Computed values

Compound & Case & Method & Remark & H–As bond length at the defect (64-site supercell, single k-point) [Å] \\
\hline
c-boron arsenide & H$_\text{i}$–As$_\text{B}$, charge +1, C3v symmetry & HSE06 at r2SCAN's lattice & the cell may be too small & 1.539 \\